DFT results

With PBE, we obtain for HfCoNiSi₂ in Cmme (remark: doubtful: it includes the strain energy of another functional's geometry) a ΔE relative to the Cccm configuration of -1.625 meV atom⁻¹.